Calculated properties

Q: What does DD-PBE0 on HSE06 geometries give for In on a lattice site next to Ga on a lattice site (In_Si–Ga_Si) in diamond cubic silicon in Fd-3m (charge -1, spin 1/2, about C3v symmetry, nucleus: Si with 4 Si at 2.35 to 2.36 Å, 3.65 Å from the atom with the most spin, mean of 3 alike)?
A: The atomic spin population (Voronoi partitioning) is 0.032 electrons.